crystal & symmetry & theory & result \\
\hline
BiTaO4 (bismuth tantalum oxide) & I4_1/a & r2SCAN & electron mass (in the ab plane) 0.89 m_e; electron mass (along c) 18 m_e \\
Ca3SiN & Pm-3m & r2SCAN & reflectance (450 nm) 25 %; reflectance (550 nm) 18 %; reflectance (633 nm) 11 %; reflectance (650 nm) 11 % \\
GaZr4Se8 (gallium zirconium selenide) & R-3m & r2SCAN+rVV10 & electrons per atom (filled shells, Ga 4s) 1.7; band centre from the Fermi level (filled shells, Ga 4s) -4.55 eV; electrons per atom (filled shells, Ga 4p) 1.3; electrons per atom (filled shells, Zr 4d) 2.8; electrons per atom (filled shells, Se 4p) 4.5; band centre from the Fermi level (filled shells, Se 4p) -3.57 eV \\
FrAmSe2O8 & P-1 & r2SCAN & other spins edge below the valence band top 2.10 eV; other spins edge above the conduction band bottom 1.94 eV \\
Ni6Al2B (nickel aluminum boride) & Fm-3m & r2SCAN & volume 11 Å³/atom \\
Sc-Ni-Al compound Sc4Ni5Al & P4/mmm & r2SCAN & bulk modulus 124 GPa \\
Fe5V(PO4)6 & P1 & r2SCAN+U & site moments (V) 0.81 μB \\
Pd3Cu3Ag & P63/m & r2SCAN & computed band gap 0.0 eV \\
Sr3Ni4P4 (strontium nickel phosphide) & Immm & r2SCAN & bulk modulus 95 GPa \\
Ca-Ir-Zn compound CaIr2Zn3 & Cmcm & r2SCAN & mean Bader basin volume (Ca) 14.3 Å³; mean Bader basin volume (Ir) 23.7 Å³; mean Bader basin volume (Zn) 14.9 Å³ \\
AgPb5Br12 (silver lead bromide) & C2/m & r2SCAN+rVV10 & net magnetic moment 0.0 μB/atom \\
Y-Ir-Ga compound Y2IrGa3 & P6_3/mmc & r2SCAN & absorption of a small sphere in water (400 to 700 nm) 11 μm²/μm³; absorption of a small sphere in water (700 to 1350 nm) 3.9 μm²/μm³ \\
LaCu2Sn & P63/mmc & r2SCAN & plasma frequency 3.89 eV; rms Fermi velocity 3.59 ×10⁵ m/s; resistivity times mean free path 14.0 ×10⁻¹⁶ Ω m²; lowest plasma frequency 3.08 eV; highest plasma frequency 4.23 eV; resistivity times mean free path along best axis 12.7 ×10⁻¹⁶ Ω m² \\
Fe2PuI8 (iron plutonium iodide) & C2/m & r2SCAN+U+rVV10 & formation energy -0.7 eV/atom \\
Ti-Mn-Al compound Ti4Mn3Al & P4/mmm & r2SCAN & permittivity at 633 nm (ε1) 9.6; permittivity at 633 nm (ε2) 26 \\
Zr2NbSe4 (zirconium niobium selenide) & C2/m & r2SCAN & volume 22 Å³/atom \\
CuInGa & F-43m & r2SCAN & states at the Fermi level per eV per atom of its element (Cu 3d) 0.084; states at the Fermi level per eV per atom of its element (In 5s) 0.086; states at the Fermi level per eV per atom of its element (In 5p) 0.27; states at the Fermi level per eV per atom of its element (Ga 4s) 0.086; states at the Fermi level per eV per atom of its element (Ga 4p) 0.33 \\
SiP2S6 & R3 & r2SCAN+rVV10 & formation energy -0.4 eV/atom \\
Zr2PtP (zirconium platinum phosphide) & P2_1/m & r2SCAN & resistivity times mean free path along worst axis 46.7 ×10⁻¹⁶ Ω m² \\
TiOF2 & C222_1 & r2SCAN+rVV10 & mean Bader charge (Ti) 2.44 e; mean Bader charge (O) -1.01 e; mean Bader charge (F) -0.71 e \\
Ga2PtNiCo2Mn2 & P-4m2 & r2SCAN & field gradient Vzz (Mn) 1.24 ×10²¹ V/m²; field gradient's asymmetry (Mn) 0.76; quadrupole coupling size (Mn) 9.91 MHz; highest NQR line (Mn) 2.72 MHz; field gradient Vzz (Ni) -0.23 ×10²¹ V/m²; field gradient's asymmetry (Ni) 0.00 \\
Fe-Pd compound FePd5 & P-62m & r2SCAN & volume 15 Å³/atom \\
C8H7EuO9S & P-1 & r2SCAN+rVV10 & electron density of states mass 16 m_e; effective density of conduction states at 300 K 1.7e+21 per cm³; distance to the next conduction band of its spin 0.06 eV; distance to the conduction bottom of the other spin 3.16 eV; hole mass 22 m_e; hole mass within layers 17 m_e \\
La2SnBr8 & C2/m & r2SCAN+rVV10 & electrons per atom (filled shells, Br 4p) 5.3; band centre from the valence band top (filled shells, Br 4p) -2.35 eV \\